DFT results

1. Sc3Ru2Ga (space group P4/mmm, No. 123), under biaxial strain of -2% in the (001) plane: r²SCAN strain normal to the (001) plane 1.952 %
2. W5Ge3 (space group I4/mcm, No. 140), under biaxial strain of -2% in the (001) plane: r²SCAN strain normal to the (001) plane 2.175 %
3. Sr2PtCoSi2 (space group P-4m2, No. 115), under biaxial strain of +0.8% in the (001) plane: r²SCAN strain normal to the (001) plane -1.175 %
4. CdZnGeSe4 (space group I-4, No. 82), under biaxial strain of -1.5% in the (001) plane: HSE06 strain normal to the (001) plane 1.537 %
5. La4PSe3 (space group I4/mmm, No. 139), under biaxial strain of +2.25% in the (001) plane: r²SCAN strain normal to the (001) plane -0.550 %
6. Mn8Ge (space group I4/mmm, No. 139), under biaxial strain of +0.8% in the (001) plane: r²SCAN strain normal to the (001) plane -1.131 %
7. Ag4Al3 (space group I4mm, No. 107), under biaxial strain of +2.4% in the (001) plane: r²SCAN strain normal to the (001) plane -3.588 %
8. K2PtBr6 (space group P4/mnc, No. 128), under biaxial strain of +2.25% in the (001) plane: PBEsol strain normal to the (001) plane -2.399 %
9. Al3N2As (space group I-4m2, No. 119), under biaxial strain of +1.5% in the (001) plane: r²SCAN strain normal to the (001) plane -2.221 %
10. ordered Ba0.5Sr0.5TiSn2O6 (space group I4mm, No. 107), under biaxial strain of +2% in the (001) plane: PBEsol strain normal to the (001) plane -2.570 %
11. Ba2Ga3Al4Ge (space group P-4m2, No. 115), under biaxial strain of +4.5% in the (001) plane: r²SCAN strain normal to the (001) plane -2.908 %
12. ordered Al0.5Ga0.5Te (space group P4/nmm, No. 129), under biaxial strain of -1.5% in the (001) plane: r²SCAN strain normal to the (001) plane 0.700 %